Task: estimate the MVS result for ZrW2VSi4 (C2/m).
Answer: mean density of states in a window of roughly ±0.2 eV centred on E$_{F}$ 0.553 states/eV per atom

Task: estimate the rVV10 result for AsS$_{2}$ (R$\bar{3}$m).
Answer: mean density of states in a window of roughly ±0.2 eV centred on E$_{F}$ 0.597 states/eV per atom

Task: estimate the DFT (LDA) result for IrPtNi$_{2}$Si$_{5}$ (Imm2).
Answer: mean density of states in a window of roughly ±0.2 eV centred on E$_{F}$ 0.364 states/eV per atom

Task: estimate the SCAN result for Heusler FeCo2In (Fm-3m).
Answer: mean density of states in a window of roughly ±0.2 eV centred on E$_{F}$ 0.762 states/eV per atom, mean magnitude of the group velocity on the Fermi surface 3.433 10⁵ m/s, spin polarisation near the Fermi level -54.00 % and maximum site-projected spin moment 3.000 μB

Q: What does mBEEF give for MnFe$_{3}$Pd$_{3}$Ni (Pmm2) (remark: doubtful: the average over energy may be far from the value at the Fermi level itself, and can even change the other way)?
A: The mean density of states in a window of roughly ±0.2 eV centred on E$_{F}$ is 0.633 states/eV per atom.

Q: What does DFT (PBEsol) give for Lu$_{3}$O (P6$_{3}$22)?
A: The mean density of states in a window of roughly ±0.2 eV centred on E$_{F}$ is 1.050 states/eV per atom, the arithmetic mean of the Voigt and Reuss shear moduli is 48.64 GPa, the VRH Young's modulus is 121.1 GPa, the second-order elastic constant C$_{11}$ is 142.3 GPa, the second-order elastic constant C$_{12}$ is 52.10 GPa and the second-order elastic constant C$_{13}$ is 44.51 GPa.

Q: What does SCAN give for Mg$_{3}$Y$_{4}$Ag (P4/mmm) (in the Mg$_{3}$La$_{4}$Ag lattice)?
A: The mean density of states in a window of roughly ±0.2 eV centred on E$_{F}$ is 0.983 states/eV per atom.

Task: estimate the DFT (r2SCAN) result for Ti$_{3}$Fe$_{2}$Pd (P4/mmm) ((001) biaxial strain, ε = +3%).
Answer: mean density of states in a window of roughly ±0.2 eV centred on E$_{F}$ 0.769 states/eV per atom and average in-plane stress (tensile positive) 6.630 GPa

Q: What does OFR2 give for LaZnGe (P6$_{3}$/mmc) (in the CaZnGe lattice)?
A: The mean density of states in a window of roughly ±0.2 eV centred on E$_{F}$ is 0.803 states/eV per atom.

Q: What does rMS-RPBEl give for β-Cr$_{2}$N ([0001] axis strained uniaxially by -2.4%)?
A: The mean density of states in a window of roughly ±0.2 eV centred on E$_{F}$ is 0.966 states/eV per atom, the elastic strain energy is 3.261 meV/atom and the stress along the uniaxial loading direction (positive for tension) is -5.349 GPa.

Q: What does HSE12s give for NiAgCuAl (Pmmm)?
A: The mean density of states in a window of roughly ±0.2 eV centred on E$_{F}$ is 0.283 states/eV per atom and the mean magnitude of the group velocity on the Fermi surface is 9.207 10⁵ m/s.

Q: What does mBEEF give for FePtSi (P63/mmc)?
A: The mean density of states in a window of roughly ±0.2 eV centred on E$_{F}$ is 0.644 states/eV per atom, the spin polarisation near the Fermi level is -61.17 % and the maximum site-projected spin moment is 2.828 μB.

Task: estimate the OFR2 result for LaHgPb (P6$_{3}$mc).
Answer: mean density of states in a window of roughly ±0.2 eV centred on E$_{F}$ 0.594 states/eV per atom

Q: What does DFT (PBEsol) give for La$_{3}$Rh$_{2}$CdGa$_{2}$ (Amm2)?
A: The mean density of states in a window of roughly ±0.2 eV centred on E$_{F}$ is 0.795 states/eV per atom, the arithmetic mean of the Voigt and Reuss shear moduli is 20.17 GPa, the VRH Young's modulus is 55.34 GPa, the VRH Poisson's ratio is 0.372, the longitudinal acoustic velocity (polycrystalline average) is 3.543 km s⁻¹ and the speed of sound (shear waves, polycrystal) is 1.601 km s⁻¹.

Task: estimate the DFT (PBEsol) result for Nb$_{3}$Cu$_{5}$ (P4/mmm).
Answer: mean density of states in a window of roughly ±0.2 eV centred on E$_{F}$ 0.746 states/eV per atom

Q: What does r2SCAN+D3(BJ)-ATM give for Ca$_{6}$In$_{2}$O (Fm$\bar{3}$m)?
A: The mean density of states in a window of roughly ±0.2 eV centred on E$_{F}$ is 1.004 states/eV per atom.